Calculated properties

WMo2 in I4/mmm, (110) surface, 11.1 Å film | r²SCAN | work function φ: 4.57 eV
Al₂Ge₂O₇ in C2/c, No. 15 | r2SCAN+rVV10 (remark: doubtful: it includes the strain energy of another functional's geometry) | formation energy from the elements: -2.57 eV atom⁻¹
rock-salt CaSe in Fm-3m, (001) surface, 8.9 Å film | HSE06@PBE | calculated minimum direct band gap: 3.445 eV [measured: bulk CaSe (NaCl type, Fm-3m): smallest direct gap = 4.9 eV (single crystal, 2 K, direct gap at X point)]
zinc metasilicate (ZnSiO₃) in C2/m, No. 12, (100) facet, film 5.9 angstroms in thickness | GGA-PBE | E_surf: -0.44 J/m^2
stishovite (silica) in P4₂/mnm, No. 136, (110) facet, film 5.9 angstroms in thickness | r²SCAN | ionisation energy: 8.51 eV [measured: SiO2 (amorphous): ionisation energy = 9.4 eV]
tantalum pentoxide (Ta₂O₅) in Cmmm, No. 65, (010) facet, film 13.1 angstroms in thickness | HSE06@PBE | electron affinity: 4.05 eV [measured: Ta2O5 (phase not stated): electron affinity = 3.3 eV]
CuAu-ordered AlGaAs₂ in P4̄m2, No. 115, neutral As-site vacancy (V_As), 32-atom supercell | GGA-PBE | mean outward NN displacement Δr around the defect: -0.209 Å | largest displacement of a host atom: 0.383 Å
antimony telluride (Sb₂Te₃) in Pnma, No. 62 | DFT-LDA | hole eff. mass (directional harmonic avg.): 1.085 m_0 [measured: Sb2Te3 (R-3m): hole mass = 0.34 m_e (300 K)]